PtSnZrSe6 (space group R3), (0001) plane strained biaxially by +0.8% | rev-vdW-DF2 | energy relative to the unstrained cell: 0.884 meV/atom | mean in-plane stress, positive in tension: 0.725 GPa
Rh3W (space group P6_3/mmc), (0001) plane strained biaxially by -1% | SevenNet-l3i5 (machine-learned potential) | energy relative to the unstrained cell: 4.098 meV/atom | mean in-plane stress, positive in tension: -4.632 GPa
LiNaO8Cl2 (space group Amm2), +2.4% biaxial strain in (100), no Poisson relaxation | PBE | energy relative to the unstrained cell: 0.305 meV/atom | mean in-plane stress, positive in tension: 0.624 GPa
ZnHgSSe (space group R3m), (0001) plane strained biaxially by +2% | PBE | energy relative to the unstrained cell: 4.614 meV/atom | mean in-plane stress, positive in tension: 1.620 GPa
InScLu2N4 (space group I-4m2), (110) plane strained biaxially by -1.5% | RPBE | energy relative to the unstrained cell: 6.039 meV/atom | mean in-plane stress, positive in tension: -5.695 GPa
MoTaTi (space group Imma), under +5.4% shear between [100] and [001] | PET-OMat-S (machine-learned potential) | energy relative to the unstrained cell: 8.781 meV/atom | shear stress: 3.138 GPa
Ga8P3As5 (space group P2), uniaxially strained by -2.25% along [100] | GFN1-xTB (tight binding) | energy relative to the unstrained cell: 3.331 meV/atom | uniaxial stress, positive in tension: -2.101 GPa
Sn2ZrPtS4Se4, sheet, +3% uniaxial strain in its plane, at right angles to a shortest lattice vector, other dimensions held | r2SCAN | energy relative to the unstrained cell: 8.053 meV/atom | uniaxial stress, positive in tension: 2.110 N/m